Crystal & Case & Theory & ⟨d(O–C)⟩ over 2 C neighbors of the defect O [Å] & Total spin moment m$_{spin}$ [μ_B] \\
\hline
cubic diamond (C) & oxygen–aluminum defect pair (O$_{C}$–Al$_{C}$), charge -1, Cs symmetry & r2SCAN & 1.399 & 0 \\